Within r2SCAN meta-GGA, a free-standing 2D crystal of V2Te2P is found to have a N(E) within ~0.2 eV of E_F of 0.617 states/eV per atom.
SnHgN2 (#187) was studied in vdW-DF, where its Fermi velocity averaged over the Fermi surface equals 2.626 10⁵ m/s.